At the HSE06 level, Ag2MoCl6 [R-3] shows a theoretical E_gap of 0.83 eV. At the MPB, on r2SCAN+rVV10 with the gap of HSE06 level, In₄SnS₈ [R3m] (remark: the shortest wavelength that was tried) shows a short-wavelength limit of anomalous group-velocity dispersion in a waveguide of 1036 nm. At the HSE06 level, CuIn₃P₂Te₂ [P4̄m2] shows a theoretical E_gap of 0.75 eV. According to G0W0 with spin-orbit coupling, BaMg₂S₃ [Cmcm] has a theoretical E_gap of 3.99 eV. According to perturbation theory (r2SCAN), MoTe2 [R3m] has a high-frequency dielectric constant ε∞ used in the AMSET calculation of 15.5. According to r2SCAN, Sc3CuAl3Ge2 [P-62m] has a crystallographic density Dx of 4.56 g/cm3, a formation energy ΔEcp relative to the most competing phases of -32 meV/atom, an E_coh per atom of 4.52 eV/atom and a density of states at the Fermi energy of 0.43 per eV per atom. At the r2SCAN level, Fe3GaSi2 [P-3m1] shows a shear modulus of elasticity of 143 GPa and a modulus of elasticity of 360 GPa. According to Meep, on PBEsol, Mg₂B [P3̄m1] (gap: HSE06) has a mask-induced best-focus difference between two pitches of 7.8 nm and a photomask dense-line image contrast of 95.6 %.